Computed values

At the rev-vdW-DF2 level, adsorbed CH2 on the NH-terminated TiN(111) surface, with NH groups occupying all of the next N positions (coverage 1.08 per nm², intact) (remark: an idealized termination; at best metastable, as a reacted form is lower in r2SCAN+rVV10) shows a shortest bond from adsorbate C to surface Ti of 2.16 Å.

At the r²SCAN+rVV10 level, pyrrole adsorbed on bare anatase TiO2(101) (coverage 0.86 per nm², intact) shows a shortest bond from adsorbate C to surface Ti of 2.75 Å, a shortest donor-H-to-acceptor distance in N-H···O hydrogen bonds from the adsorbate of 2.11 Å, a largest C-C bond length change, adsorbed minus free molecule of 0.012 Å and a largest Δd(C-N) on adsorption of -0.010 Å.

At the r²SCAN+rVV10 level, SiH3(NiPr2) on clean C54-TiSi2(001) (coverage 0.64 per nm², intact) (remark: the thin slab distorts; the surface is metastable, as it has a lower form; a bond of the surface opens) shows a shortest bond from adsorbate C to surface Ti of 2.67 Å, a shortest bond from adsorbate Si to surface Ti of 2.62 Å, a shortest bond from adsorbate H to surface Ti of 1.84 Å, a largest Δd(Si-H) on adsorption of 0.213 Å, a largest Δd(Si-N) on adsorption of 0.029 Å and a largest Δd(C-H) on adsorption of 0.016 Å.

At the rev-vdW-DF2 level, COH adsorbed on Si/Ti-terminated Ti5Si3(0001) (remark: the program warned about an electronic state) shows a shortest C–Ti bond length between adsorbate and surface of 1.96 Å, a shortest O–Ti bond length between adsorbate and surface of 2.19 Å, a d_C–O of the adsorbed species of 1.42 Å and a d_O–H of the adsorbed species of 0.98 Å.